{"formula": "4H-silicon carbide", "case": "started as P63mc", "xc": "PBE", "lattice parameter a [Å]": 3.093, "unit-cell parameter c [Å]": 10.12, "density [g cm⁻³]": 3.175, "average nearest-neighbor distance [Å]": 1.894, "shortest interatomic distance involving Si [Å]": 1.892, "experiment": "a = 3.08 Å (4H, may contain about 1 at% Al, X-ray diffraction), density 3.21 g/cm³ (4-layer polytype, ceramic, sintered, mixed 4H/6H, powder with 0.6 wt% O)"}
{"formula": "Sn2Ge2SeTe3", "sg": "Pm", "case": "+0.5% biaxial strain in the (001) plane", "xc": "r²SCAN+rVV10", "remark": "doubtful: two programs disagree under rev-vdW-DF2", "lattice parameter a [Å]": 4.711}